DFT results

| compound | space group | case | theory | peak figure of merit with electrons at 900 K for the lattice scaled from 300 K |
|---|---|---|---|---|
| CdZnSeS | R3m | - | derived from AMSET without the carriers' screening of phonons (r²SCAN's bands fitted to HSE06's, with spin-orbit coupling), and from the phonons' Boltzmann equation (r²SCAN) | 0.241 |
| MgZn4Te5 | P3m1 | - | derived from AMSET without the carriers' screening of phonons (r²SCAN's bands fitted to HSE06's, with spin-orbit coupling), and from the phonons' Boltzmann equation (r²SCAN+rVV10) | 0.24 |
| rock-salt MgS | Fm-3m | - | derived from AMSET without the carriers' screening of phonons (r²SCAN's bands fitted to HSE06's, with spin-orbit coupling), and from the phonons' Boltzmann equation (r²SCAN) | 0.158 |
| Mg4CdSe5 | Cmc21 | temperature: 300 | derived from AMSET without the carriers' screening of phonons (r²SCAN's bands fitted to HSE06's, with spin-orbit coupling), and from the phonons' Boltzmann equation (r²SCAN) | 0.163 |